{"formula": "Co replacing Si at the coincidence interface between tetragonal MoSi₂ (110) and β-phase Si₃N₄ (0001)", "case": "minimum-energy site, areal solute density 1/0.53 nm⁻², commensurate 3:1 surface cells, θ = 29.9°, ε(Si₃N₄) = 3.1%, 2.8%", "xc": "r²SCAN", "remark": "an idealized interface, with no sites tried inside the Si3N4", "solute-to-nearest-N distance for the Co solute [Å]": 1.81, "solute-to-nearest-Mo distance for the Co solute [Å]": 2.48, "Bader partial charge of the Co impurity atom [e]": 0.26, "Hirshfeld spin moment of the Co solute [μ_B]": 1.39, "Co solute Voronoi volume [Å³]": 13.4}